formula; space group; system; method; remark; result; observed
Au3Ag2Cu2Al2; P3m1, No. 156; -; revPBE; -; electronic density of states near the Fermi level (within about 0.2 eV) 0.278 states/eV per atom; -
Cr2FeRuN; P4/mmm, No. 123; pressure: 1.5 GPa; PBE; -; electronic density of states near the Fermi level (within about 0.2 eV) 1.254 states/eV per atom; -
BaSrPb2O6; P4/mmm, No. 123; -; PBEsol; doubtful; electronic density of states near the Fermi level (within about 0.2 eV) 0.079 states/eV per atom; -
VSi2; I4/mmm; on the lattice of WSi2; PBEsol; -; "electronic density of states near the Fermi level (within about 0.2 eV) 0.441 states/eV per atom; Fermi velocity averaged over the Fermi surface 4.817 10⁵ m/s"; -
TiNbCN; R3m; -; LAK; -; electronic density of states near the Fermi level (within about 0.2 eV) 0.339 states/eV per atom; -
δ-WN; P-6m2; -; PBEsol; -; "electronic density of states near the Fermi level (within about 0.2 eV) 0.496 states/eV per atom; Fermi velocity averaged over the Fermi surface 7.238 10⁵ m/s; VRH shear modulus G 181.7 GPa; isotropic Young's modulus in the Voigt–Reuss–Hill (VRH) scheme 474.4 GPa; c11 688.0 GPa; c12 205.7 GPa"; WN (phase not stated): Young's modulus = 390 GPa (single crystal)
La3Ni2B2N3; I4/mmm, No. 139; +2.4% biaxial strain in (001), no Poisson relaxation; LDA; -; "electronic density of states near the Fermi level (within about 0.2 eV) 0.362 states/eV per atom; elastic strain energy 17.11 meV per atom; average in-plane stress (σ_xx + σ_yy)/2 (tensile > 0) 7.987 GPa"; -
GaBPAs; P3m1, No. 156; -0.8% (0001) biaxial strain; LDA; -; "electronic density of states near the Fermi level (within about 0.2 eV) 0.141 states/eV per atom; elastic strain energy 1.649 meV per atom; average in-plane stress (σ_xx + σ_yy)/2 (tensile > 0) -1.734 GPa"; -
Rb2CuBiCl6; P4/mmm; -; PBE; doubtful; electronic density of states near the Fermi level (within about 0.2 eV) 0.173 states/eV per atom; -
Ca2CuBiO4; P4/mmm; -; PW91; -; electronic density of states near the Fermi level (within about 0.2 eV) 0.200 states/eV per atom; -
V6BiSb; P-6m2; +1% biaxial strain in the (11-20) plane; PBE; -; "electronic density of states near the Fermi level (within about 0.2 eV) 0.825 states/eV per atom; elastic strain energy 1.069 meV per atom; average in-plane stress (σ_xx + σ_yy)/2 (tensile > 0) 2.239 GPa"; -
LiLaSb2; P4/nmm, No. 129; -2.25% biaxial strain in (001), no Poisson relaxation; WC; doubtful; electronic density of states near the Fermi level (within about 0.2 eV) 0.169 states/eV per atom; -